With HSE06 on r2SCAN geometries, we obtain for an O atom (bonded to 2 In and 2 Zn; 3.33 Å from the defect) at an O vacancy holding two H (charge +2; as one H on metal and a hydroxyl; the missing O was bonded to 1 In, 1 Ga and 1 Zn; nearest metals Zn at 1.9 Å, In at 2.1 Å, Ga at 2.7 Å, Zn at 3.4 Å and Zn at 3.4 Å) in amorphous InGaZnO4 of low density (5.53 g/cm³) (remark: such values missed their lab check; a learned potential made the glass) a quadrupole coupling C_Q of ¹⁷O of -1.88 MHz.
Calculations on the aqueous cleavage of the Ge-Ge bond of GeF3-GeH3 (a cluster model of germanium) by OH⁻ (3 further explicit waters, etchant at 1 mol/L, associative path) with PBE0-D3(BJ)/SMD//B3LYP-D4 (remark: this method missed its lab check) yield a Gibbs energy of the reactant complex relative to the separated reactants (25 °C) of 36.4 kJ/mol, a Gibbs energy of the intermediate relative to the separated reactants (adduct, 25 °C) of -55.1 kJ/mol, a Gibbs energy of the second transition state relative to the separated reactants (Ge-O forms, Ge-Ge breaks and H transfer, 25 °C) of 78.9 kJ/mol and a Gibbs energy of the product complex relative to the separated reactants (25 °C) of -56.2 kJ/mol.
Calculations on wurtzite AlN with In on 16.7% of the cation sites ((0001) film at +1% biaxial strain, one quasi-random Al40In8N48 cell, uniform polarization reversal through the layered hexagonal structure) with r2SCAN (remark: not checked against measurements) yield a switching barrier of 439.4 meV per formula unit, an energy of the reversed state relative to the start, with the dopants left in place of 0.2 meV per formula unit and a spontaneous polarization (half the charge switched along c) of 125.6 μC/cm².
With transition-state theory on r2SCAN+rVV10, we obtain for the reaction GeH4(g) + H* → GeH3* + H2(g) (exchange with a surface group; the two bonds swap partners) at a surface Si atom on H-covered Si(001)-2×1, strained by −3.0% in its plane (2.22 nm² cell) (remark: not checked against measurements; a lower path may exist) a log10 of the rate of crossing the barrier in s⁻¹ (from the gas at 1 Torr, per free site, 400 °C) of -14.7, a log10 of the rate of crossing the barrier in s⁻¹ (from the gas at 1 Torr, per free site, 600 °C) of -10.4, a log10 of the rate of crossing the barrier in s⁻¹ (from the gas at 1 Torr, per free site, 800 °C) of -7.7 and a log10 of the rate of crossing the barrier in s⁻¹ (from the gas at 1 Torr, per free site, 1000 °C) of -5.8.
With harmonic transition-state theory on r2SCAN+rVV10//rev-vdW-DF2, we obtain for the surface reaction cyclo[C(CCH$_2$)CCHCHCH](ads) → cyclo[C(CCH)CCHCHCH](ads) + H(ads) on NiSi(111) with mixed Ni/Si termination (remark: the same calculation in rev-vdW-DF2 missed its lab check on barriers) a log10 of the forward rate constant in s⁻¹ (200 °C) of 2.2, a log10 of the forward rate constant in s⁻¹ (300 °C) of 4.2, a log10 of the forward rate constant in s⁻¹ (400 °C) of 5.7 and a log10 of the backward rate constant in s⁻¹ (300 °C, per site at unit coverages) of -0.2.
Calculations on a Mn$_{\mathrm{Mo}}$ center in 2H-MoS$_2$ (growth conditions chosen to minimise the dopant's formation energy, chemical potentials of -2.13 eV (Mn) and -2.57 eV (Mo) referenced to the elements) with r2SCAN+rVV10 with HSE06 band edges (remark: a lower state may be missing; not checked against measurements) yield a formation energy with Fermi level at valence band top (charge +1) of 1.44 eV.
Calculations on the gas-phase dissociative electron attachment e⁻ + SiH2Ph → SiHPh + H⁻ with CCSD(T)//ωB97X-D3(BJ) (remark: not checked against measurements) yield a thermochemical threshold energy at 0 K of 2.04 eV.
With r2SCAN+rVV10, we obtain for the reaction Mo(CO)6 → MoC6O6(CH3)* (in which the surface's Si-C bond parts, with what it took from the surface in brackets) on a-SiO$_2$ substrate with 4.1 Si-CH$_3$ sites per square nanometre (A = 1.45 nm² per cell) (remark: this method missed its lab check on barriers; may include the release of crowding strain; one patch of a glass that a learned potential made; the slab may have a lower form) an activation barrier (from the adsorbed state) of 3.52 eV and a transition-state energy (relative to the separated reactants) of 2.97 eV.
Calculations on adsorbed SiBrI$_3$ on Si-terminated tetragonal MoSi$_2$(112) with optB88-vdW//rev-vdW-DF2 (remark: the same calculation in rev-vdW-DF2 missed its lab check) yield an adsorption energy (negative if bound) of -0.95 eV and a formation energy (against HBr(g), SiH4(g), HI(g) and H2(g)) of -3.76 eV.
Calculations on AcOH adsorbed on the bare GaAs(110) surface (0.74 intact molecules per nm²) with r2SCAN+rVV10 yield a shortest bond from adsorbate O to surface Ga of 2.04 Å, a largest change in C-O bond length on adsorption of -0.046 Å, a largest change in O-H bond length on adsorption of 0.026 Å and a largest change in C-C bond length on adsorption of -0.013 Å.
With r2SCAN, we obtain for an O atom (bonded to 3 In and 1 Ga; 3.13 Å from the defect) at an O vacancy holding one H (charge +1; as H on metal; the missing O was bonded to 3 In; nearest metals In at 2.0 Å, In at 2.2 Å, In at 2.5 Å, Ga at 3.4 Å and In at 3.4 Å) in amorphous In-Ga oxide (In:Ga = 1:1) (remark: not checked against measurements; a learned potential made the glass; without the cell's charged background, about 0.2 eV higher per unit of positive charge; with the core hole its sign may differ) an initial-state O 1s binding-energy shift (relative to its element's mean in the defect-free film) of 0.59 eV and an initial-state O 1s binding-energy shift (relative to the same atom without the defect) of 0.27 eV.
Calculations on InMe3 adsorbed on fluorinated rutile SnO2(110), with 4.7 terminal F and 4.7 bridging F per nm² (coverage 0.78 per nm², reacted: split into InC2H6 (on F) and CH3 (on F), 1 In-C bond opened) with rev-vdW-DF2//r2SCAN+rVV10 (remark: not checked against measurements; electrons probably enter the slab's conduction band, so it's sensitive to the cell and method; depends on the slab's thickness) yield a reactive adsorption energy from the gas (negative if exothermic) of -2.89 eV.